According to PBE, tetragonal RhCo3Ni4Al8 (space group P4/mmm) has an average DOS within approximately ±0.4 eV of the Fermi level of 0.513 states/eV per atom.